Simulation summary

Calculations on TiOBr (Pmmn) with r²SCAN+rVV10 yield a largest site-resolved magnetic moment of 0.65 μB, a saturation magnetic polarisation J$_s$ of 0.00 T and an energy of the lowest non-ferromagnetic order relative to the ferromagnetic state of -14 meV per magnetic atom.
Calculations on LiSrYF6 (P3) with r2SCAN yield a calculated density of 4.46 g/cm3, a decomposition energy (negative if stable) of 55 meV atom⁻¹ and an E$_{coh}$ of 5.49 eV per atom.
Calculations on the potassium silver barium telluride KAgBa$_3$Te$_3$ (P4/mmm) with HSE06 yield a computed smallest valence-to-conduction band separation at the same k-point of 1.94 eV.
Calculations on the copper scandium sulfide Cu$_3$ScS$_3$ (R$\bar{3}$) with r2SCAN yield an average volume per atom of 16.2 Å³ per atom.
With a test of r²SCAN+U's magnetic order (no splitting calculated), we obtain for the iron fluoride FeF$_3$ (Cmcm) an average altermagnetic spin splitting (HSE06) of 0.000 eV.
Calculations on CeNi3In2 (P6/mmm) with PBE yield a net spin moment of 0.06 Bohr magnetons per atom.
With r2SCAN, we obtain for the Mn-Zn-Ga compound MnZnGa (I4mm) a net spin moment of 0.00 Bohr magnetons per atom.
With r2SCAN, we obtain for NaV2O5 (C2/m) a formation energy of -2.53 eV per atom.
Calculations on TlSbO3 (Fd-3m) with HSE06 yield a computed band gap of 0.67 eV.
With r²SCAN+rVV10, we obtain for KCrBr3 (Cc) an average volume per atom of 28.5 Å³ per atom.
Calculations on LiCo$_2$TeO$_6$ (Fdd2) with r²SCAN+U (remark: the magnetic order is undecided) yield a largest site-resolved magnetic moment of 2.60 μB, a saturation magnetic polarisation J$_s$ of 0.33 T and an energy of the lowest non-ferromagnetic order relative to the ferromagnetic state of 0.0 meV per magnetic atom.
With r2SCAN, we obtain for LiB$_6$C (C2/m) a calculated density of 2.40 g/cm3, an E$_{coh}$ of 5.93 eV per atom and a N(E$_F$) of 0.083 per eV per atom.